Simulation summary

crystal & space group & system & theory & remark & result \\
\hline
Ta2MoLi & Fm-3m & - & r²SCAN & - & N(E$_F$) 0.765 states/eV per atom; mean Fermi velocity ⟨v$_F$⟩ 4.437 10⁵ m/s \\
PbRu$_2$ZrO$_6$ & P4/mmm & - & r²SCAN & doubtful & N(E$_F$) 0.392 states/eV per atom \\
In$_2$PSb & R$\bar{3}$m & - & BLYP & - & N(E$_F$) 0.594 states/eV per atom \\
Li$_2$Ga & P$\bar{6}$2m & - & PBE & - & N(E$_F$) 0.279 states/eV per atom \\
SrZrSi$_2$ & Amm2 & (001) plane strained biaxially by -0.5% & PBEsol & - & N(E$_F$) 0.511 states/eV per atom; mean Fermi velocity ⟨v$_F$⟩ 4.032 10⁵ m/s; E(ε) − E(0) 0.549 meV per atom; average in-plane stress (tensile positive) -0.798 GPa \\
Ti$_2$SeTe$_3$ & P3m1 & - & LDA+SOC & - & N(E$_F$) 0.475 states/eV per atom \\
gamma-TiCu & P4/nmm & - & LDA & - & N(E$_F$) 0.618 states/eV per atom; mean Fermi velocity ⟨v$_F$⟩ 3.966 10⁵ m/s \\
CdFeBr$_4$ & - & sheet, keeping the MnFeBr$_4$ lattice & PBE & - & N(E$_F$) 0.766 states/eV per atom; spin polarisation of the electronic states near the Fermi level -100 %; maximum spin magnetic moment on a single atom 3.451 Bohr magnetons \\
VMoSe4 & P-6m2 & at 6 GPa & rev-vdW-DF2 & - & N(E$_F$) 0.357 states/eV per atom; spin polarisation of the electronic states near the Fermi level -31.03 %; maximum spin magnetic moment on a single atom 0.647 Bohr magnetons \\
CdGeN$_2$ (cadmium germanium nitride) & P3m1 & - & PBEsol & - & N(E$_F$) 0.124 states/eV per atom \\
VS$_2$ (vanadium(IV) sulfide) & P$\bar{3}$m1 & - & PBE+D3(BJ) & - & N(E$_F$) 0.689 states/eV per atom; mean Fermi velocity ⟨v$_F$⟩ 3.533 10⁵ m/s \\
hcp elemental tin & - & - & PBE+D3(BJ) & - & N(E$_F$) 0.509 states/eV per atom; mean Fermi velocity ⟨v$_F$⟩ 12.62 10⁵ m/s; energy relative to the diamond cubic phase -34.75 meV per atom \\
B1 yttrium monosulphide & - & - & vdW-DF2 & - & N(E$_F$) 0.524 states/eV per atom; mean Fermi velocity ⟨v$_F$⟩ 7.876 10⁵ m/s \\
Al$_2$Ga$_2$N$_3$As & Cm & - & PBEsol & - & N(E$_F$) 0.074 states/eV per atom \\
MoReTe$_4$ & P$\bar{6}$m2 & pressure: 3 GPa & r²SCAN & doubtful: the k-mesh, or the interpolation on it, may be too coarse & N(E$_F$) 0.317 states/eV per atom \\
Hg$_2$Ga & P$\bar{6}$2m & - & SCAN & - & N(E$_F$) 0.359 states/eV per atom \\